First-principles data

a collision-limit estimate on ωB97M-V//PBE0-D3(BJ) gives the gas-phase reaction GeMe3(NSi2H6) → GeMe3 + NSi2H6 (NSi2H6: disilylamido) (remark: not checked against measurements) a log10 of the upper limit to the high-pressure-limit rate constant (s⁻¹) at 200 °C of -24.9, a log10 of the upper limit to the high-pressure-limit rate constant (s⁻¹) at 300 °C of -17.2 and a log10 of the upper limit to the high-pressure-limit rate constant (s⁻¹) at 400 °C of -11.7.
a collision-limit estimate on PBE0-D3(BJ) predicts that the gas-phase reaction [BeBr2]2 → 2 BeBr2 (remark: not checked against measurements) has a log10 of the upper limit to the high-pressure-limit rate constant (s⁻¹) at 200 °C of 5.0, a log10 of the upper limit to the high-pressure-limit rate constant (s⁻¹) at 300 °C of 7.1 and a log10 of the upper limit to the high-pressure-limit rate constant (s⁻¹) at 400 °C of 8.6.
a collision-limit estimate on ωB97M-V//PBE0-D3(BJ) predicts that the gas-phase reaction PtCl2(cod) → PtCl(cod) + Cl (cod: 1,5-cyclooctadiene) (remark: not checked against measurements) has a log10 of the upper limit to the high-pressure-limit rate constant (s⁻¹) at 200 °C of -21.0, a log10 of the upper limit to the high-pressure-limit rate constant (s⁻¹) at 300 °C of -14.2 and a log10 of the upper limit to the high-pressure-limit rate constant (s⁻¹) at 400 °C of -9.5.
a collision-limit estimate on CCSD(T)//PBE0-D3(BJ) predicts that the gas-phase reaction MgCp(NEtMe) → MgCp + NEtMe (remark: not checked against measurements) has a log10 of the upper limit to the high-pressure-limit rate constant (s⁻¹) at 200 °C of -14.1, a log10 of the upper limit to the high-pressure-limit rate constant (s⁻¹) at 300 °C of -8.5 and a log10 of the upper limit to the high-pressure-limit rate constant (s⁻¹) at 400 °C of -4.5.
a collision-limit estimate on PBE0-D3(BJ) gives the gas-phase reaction AlMe(OMe)2 → Al(OMe)2 + Me (remark: not checked against measurements) a log10 of the upper limit to the high-pressure-limit rate constant (s⁻¹) at 200 °C of -19.6, a log10 of the upper limit to the high-pressure-limit rate constant (s⁻¹) at 300 °C of -13.1 and a log10 of the upper limit to the high-pressure-limit rate constant (s⁻¹) at 400 °C of -8.5.
a collision-limit estimate on r2SCAN-D4//PBE0-D3(BJ) predicts that the gas-phase reaction AlMe3(py) → AlMe3 + pyridine (py: pyridine) (remark: not checked against measurements) has a log10 of the upper limit to the high-pressure-limit rate constant (s⁻¹) at 200 °C of 6.1, a log10 of the upper limit to the high-pressure-limit rate constant (s⁻¹) at 300 °C of 8.2 and a log10 of the upper limit to the high-pressure-limit rate constant (s⁻¹) at 400 °C of 9.6.
a collision-limit estimate on r2SCAN-D4//PBE0-D3(BJ) gives the gas-phase reaction CoCp(chd) → CoCp + chd (chd: 1,3-cyclohexadiene) (remark: not checked against measurements) a log10 of the upper limit to the high-pressure-limit rate constant (s⁻¹) at 200 °C of -14.4, a log10 of the upper limit to the high-pressure-limit rate constant (s⁻¹) at 300 °C of -8.4 and a log10 of the upper limit to the high-pressure-limit rate constant (s⁻¹) at 400 °C of -4.2.
a collision-limit estimate on ωB97M(2)//PBE0-D3(BJ) predicts that the gas-phase reaction IrF → Ir + F (remark: not checked against measurements; spin-orbit coupling is treated only roughly) has a log10 of the upper limit to the high-pressure-limit rate constant (s⁻¹) at 200 °C of -25.9, a log10 of the upper limit to the high-pressure-limit rate constant (s⁻¹) at 300 °C of -18.7 and a log10 of the upper limit to the high-pressure-limit rate constant (s⁻¹) at 400 °C of -13.6.
a collision-limit estimate on CCSD(T)//PBE0-D3(BJ) predicts that the gas-phase reaction CdEt → Cd + Et (remark: not checked against measurements; at the collision or kT/h limit) has a log10 of the upper limit to the high-pressure-limit rate constant (s⁻¹) at 200 °C of 13.0 and a log10 of the upper limit to the high-pressure-limit rate constant (s⁻¹) at 300 °C of 13.1.
a collision-limit estimate on ωB97M-V//PBE0-D3(BJ) gives the gas-phase reaction [Mg(OEt)2]2 → 2 Mg(OEt)2 (remark: not checked against measurements) a log10 of the upper limit to the high-pressure-limit rate constant (s⁻¹) at 200 °C of -11.3, a log10 of the upper limit to the high-pressure-limit rate constant (s⁻¹) at 300 °C of -5.9 and a log10 of the upper limit to the high-pressure-limit rate constant (s⁻¹) at 400 °C of -2.1.
a collision-limit estimate on PBE0-D3(BJ) predicts that the gas-phase reaction SiH3(nPr) → SiH3 + nPr (remark: not checked against measurements) has a log10 of the upper limit to the high-pressure-limit rate constant (s⁻¹) at 200 °C of -18.4, a log10 of the upper limit to the high-pressure-limit rate constant (s⁻¹) at 300 °C of -11.8 and a log10 of the upper limit to the high-pressure-limit rate constant (s⁻¹) at 400 °C of -7.3.
a collision-limit estimate on PBE0-D3(BJ) gives the gas-phase reaction Ni(nacnac)2 → Ni(nacnac) + nacnac (nacnac: N,N'-dimethyl-2,4-pentanediiminato) (remark: not checked against measurements) a log10 of the upper limit to the high-pressure-limit rate constant (s⁻¹) at 200 °C of -18.5, a log10 of the upper limit to the high-pressure-limit rate constant (s⁻¹) at 300 °C of -11.6 and a log10 of the upper limit to the high-pressure-limit rate constant (s⁻¹) at 400 °C of -6.8.
a collision-limit estimate on r2SCAN-D4//PBE0-D3(BJ) gives the gas-phase reaction InH2(NiPr2) → InH2 + NiPr2 (remark: not checked against measurements) a log10 of the upper limit to the high-pressure-limit rate constant (s⁻¹) at 200 °C of -7.1, a log10 of the upper limit to the high-pressure-limit rate constant (s⁻¹) at 300 °C of -2.6 and a log10 of the upper limit to the high-pressure-limit rate constant (s⁻¹) at 400 °C of 0.5.
a collision-limit estimate on r2SCAN-D4//PBE0-D3(BJ) predicts that the gas-phase reaction InCl2(NH2) → InCl(NH2) + Cl (remark: not checked against measurements) has a log10 of the upper limit to the high-pressure-limit rate constant (s⁻¹) at 200 °C of -23.5, a log10 of the upper limit to the high-pressure-limit rate constant (s⁻¹) at 300 °C of -16.4 and a log10 of the upper limit to the high-pressure-limit rate constant (s⁻¹) at 400 °C of -11.4.
a collision-limit estimate on CCSD(T)//PBE0-D3(BJ) gives the gas-phase reaction IrCp(C2Me2)(CO) → IrCp(C2Me2) + CO (C2Me2: 2-butyne) (remark: not checked against measurements) a log10 of the upper limit to the high-pressure-limit rate constant (s⁻¹) at 200 °C of 7.1, a log10 of the upper limit to the high-pressure-limit rate constant (s⁻¹) at 300 °C of 9.0 and a log10 of the upper limit to the high-pressure-limit rate constant (s⁻¹) at 400 °C of 10.3.
a collision-limit estimate on CCSD(T)//PBE0-D3(BJ) predicts that the gas-phase reaction Rh(acac)(cod) → Rh(cod) + acac (acac: acetylacetonato, cod: 1,5-cyclooctadiene) (remark: not checked against measurements) has a log10 of the upper limit to the high-pressure-limit rate constant (s⁻¹) at 200 °C of -26.3, a log10 of the upper limit to the high-pressure-limit rate constant (s⁻¹) at 300 °C of -17.9 and a log10 of the upper limit to the high-pressure-limit rate constant (s⁻¹) at 400 °C of -12.0.